[r²SCAN] orthorhombic NiPt₄RuGe₄ [Amm2]: electronic density of states near the Fermi level (within about 0.4 eV) = 0.454 states/eV per atom
[vdW-DF-cx] hexagonal HfNi₆Ge₄ [P6̄m2], neutral Ni vacancy (V_Ni) (11-fold site), periodic cell with 33 atoms: electronic density of states near the Fermi level (within about 0.4 eV) = 0.520 states/eV per atom
[HISS] TaW7 [P-4m2], Zr substituting for Ta, 1 in 4: electronic density of states near the Fermi level (within about 0.4 eV) = 0.425 states/eV per atom
[PBEsol] tetragonal ZnNiAs [P4/nmm]: electronic density of states near the Fermi level (within about 0.4 eV) = 0.449 states/eV per atom
[r2SCAN+SOC] hexagonal Zn₂IrSr [P6₃/mmc]: electronic density of states near the Fermi level (within about 0.4 eV) = 0.530 states/eV per atom
[LDA] orthorhombic AgIrMo₅Ti [Pmm2], Mg on the Ag site (Mg_Ag), substituted fraction x = 1/4: electronic density of states near the Fermi level (within about 0.4 eV) = 0.991 states/eV per atom
[PBEsol] cubic K₂OsBr₆ (dipotassium hexabromoosmate) [Fm3̄m], neutral H at an interstitial site (Hᵢ), periodic cell with 36 atoms (remark: doubtful: the cell isn't fully relaxed): electronic density of states near the Fermi level (within about 0.4 eV) = 0.443 states/eV per atom, spin polarisation near the Fermi level = -62.29 %, cell spin magnetic moment = 9 Bohr magnetons, maximum local spin moment = 1.457 Bohr magnetons
[PBEsol] tetragonal Pd₅Sr₂P₂ [P4/mmm], neutral Pd vacancy (V_Pd) (12-fold site), periodic cell with 36 atoms: electronic density of states near the Fermi level (within about 0.4 eV) = 0.389 states/eV per atom
[PBEsol] orthorhombic Zn₅Ag₅Ca₂ [Pmmm], Sr on the Ca site (Sr_Ca) (next to 10 Ag and 8 Zn), substituted fraction x = 1/4: electronic density of states near the Fermi level (within about 0.4 eV) = 0.427 states/eV per atom
[r²SCAN] rhombohedral Cr₂Ti₂HfN₅ [R3m], Mo on the Ti site (Mo_Ti) (site 1 of 2), substituted fraction x = 1/8: electronic density of states near the Fermi level (within about 0.4 eV) = 0.259 states/eV per atom, spin polarisation near the Fermi level = -23.63 %, cell spin magnetic moment = 20.42 Bohr magnetons, maximum local spin moment = 2.674 Bohr magnetons
[r²SCAN] tetragonal CuPtSrAs₂ [P4/nmm], neutral Cu vacancy (V_Cu), periodic cell with 30 atoms: electronic density of states near the Fermi level (within about 0.4 eV) = 0.312 states/eV per atom
[r2SCAN+SOC] tetragonal V₃B₂ [P4/mbm], Ag on the vanadium site (Ag_V) (6-fold site), substituted fraction x = 1/18: electronic density of states near the Fermi level (within about 0.4 eV) = 0.417 states/eV per atom
[r²SCAN] orthorhombic In₃Sr₅ [Fmmm], Ba on the Sr site (Ba_Sr) (8-fold site), substituted fraction x = 1/20: electronic density of states near the Fermi level (within about 0.4 eV) = 0.990 states/eV per atom
[HSE06] hexagonal Sn₃Ti₅ [P6₃/mcm]: electronic density of states near the Fermi level (within about 0.4 eV) = 0.510 states/eV per atom
[HLE17] tetragonal Ta₅Sr₂O₉ [P4/mmm], neutral Ar at an interstitial site (Arᵢ), periodic cell with 32 atoms: electronic density of states near the Fermi level (within about 0.4 eV) = 0.185 states/eV per atom
[rev-vdW-DF2] Sc6InGa [P4/mmm] (remark: doubtful: the average over energy may be far from the value at the Fermi level itself, and can even change the other way): electronic density of states near the Fermi level (within about 0.4 eV) = 1.400 states/eV per atom